Ta7W5 in Cmmm / PET-OMat-S (machine-learned potential) / B0: 222 GPa
rhombohedral PbB2HfO6 in R-3, rhombohedral / DFT-PBEsol / B0: 116 GPa
tetragonal CoMoTa in I4mm, tetragonal / DFT-r2SCAN (remark: doubtful) / B0: 220 GPa
Ba2CoZnN in P4/mmm / SevenNet-l3i5 (machine-learned potential) / B0: 43 GPa